Simulation summary

Formula	Case	Method	Remark	log10 of the relative uptake rate on W(110) versus Si3N4 at 150 °C	log10 of the relative uptake rate on W(110) versus Si3N4 at 250 °C	log10 of the relative uptake rate on W(110) versus Si3N4 at 350 °C
bare W(110) versus amorphous Si3N4 with surface densities of 4.3 nm⁻² NH2 and 4.3 nm⁻² NH	initial uptake of SiH3(NSi2H6) after the inhibitor aniline (100 Pa; a full layer wherever it stays), partial pressure of the precursor: 10 Pa	transition-state theory on optB88-vdW//r2SCAN+rVV10 (no better than guessing on published processes)	r2SCAN+rVV10 missed its lab check on sticking probabilities; first steps on ideal surfaces, not a film's selectivity; one patch of a glass that a learned potential made; the slab has a lower form; this approach missed its lab check on selectivity; uptake on Si3N4 may be too low; uptake on W(110) is rough	8.4	7.8	7.4